{"formula": "Ti2MnRu", "sg": "P4/mmm", "xc": "DFT (PBE)", "DOS near E_F (about ±0.2 eV) [states/eV per atom]": 0.627, "average band velocity magnitude at E_F [10⁵ m/s]": 4.169, "spin polarisation in the vicinity of the Fermi level [%]": -43.62, "G_VRH [GPa]": 86.24, "E_Hill [GPa]": 224.8, "second-order elastic constant C11 [GPa]": 351.7}
{"formula": "Mo3ReS8", "sg": "Pmm2", "case": "+0.5% uniaxial strain along [100]", "xc": "PBE+D3(BJ)", "calculated VBM–CBM gap [eV]": 0.00}
{"formula": "Ga5AlN6", "sg": "Cm", "case": "-1.5% biaxial strain in the (001) plane", "xc": "GFN1-xTB (tight binding)", "volume [Å³ per atom]": 12.6}
{"formula": "KGaF4", "sg": "I-4m2", "xc": "DFT (PBE)", "second-order elastic constant C33 [GPa]": 25.47, "second-order elastic constant C44 [GPa]": 4.66}
{"formula": "RuFe2Ni", "sg": "P4/mmm", "xc": "MACE-MPA-0 (machine-learned potential)", "volume [Å³ per atom]": 12.3}
{"formula": "CsZnAs3O6", "sg": "R3", "xc": "MACE-MPA-0 (machine-learned potential)", "lowest ω_opt(Γ) (< 0 if imaginary) [cm-1]": 36.23}
{"formula": "Ga2NP", "sg": "Amm2", "xc": "PBE+D3(BJ)", "density [g/cm^3]": 4.689, "average nearest-neighbor distance [Å]": 1.965, "cell length a [Å]": 3.663, "lattice parameter b [Å]": 5.840, "unit cell dimension c [Å]": 6.106, "mean radius of the first coordination shell around the gallium site [Å]": 1.914}
{"formula": "Na2H2AsCl", "sg": "Pm", "xc": "PBE+SOC", "remark": "doubtful: it includes the strain energy of another functional's geometry", "E_form [eV per atom]": -0.66}
{"formula": "B1 KI", "xc": "HSE06@PBE", "calculated VBM–CBM gap [eV]": 4.91, "observed": "band gap = 6.17 eV"}
{"formula": "MgZnAl4O8", "sg": "F-43m", "case": "+2.25% biaxial strain in the (001) plane, other dimensions held", "xc": "PBE0@PBE", "calculated VBM–CBM gap [eV]": 6.47}
{"formula": "CdPbSTe", "sg": "R3m", "case": "on the lattice of CdHgSTe", "xc": "DFT (PBEsol)", "harmonic mean of the directional hole effective masses [m_0]": 0.650}
{"formula": "GaAl4Sb5", "sg": "Imm2", "xc": "DFT-LDA", "E_form [eV per atom]": -0.13}
{"formula": "ScAl2N3", "sg": "P3m1", "case": "-1% biaxial strain in the (0001) plane", "xc": "DFT (PBEsol)", "strain component in the direction normal to (0001) [%]": 0.490}
{"formula": "SnCSi2S8", "sg": "P3m1", "xc": "DFT (PBEsol)", "E_form [eV per atom]": 0.21}
{"formula": "MgNiFe4O8", "sg": "R3m", "case": "-2.4% biaxial strain in the (0001) plane", "xc": "r2SCAN meta-GGA", "remark": "not the ground state; doubtful", "energy difference ΔE with respect to the unstrained lattice [meV atom⁻¹]": 13.04}
{"formula": "SrCu2O2", "sg": "I41/amd", "xc": "rigid-ion Morse (force field)", "remark": "doubtful: it relaxed to a cell whose proportions differ from the given one's by over 8%", "volume [Å³ per atom]": 13.7}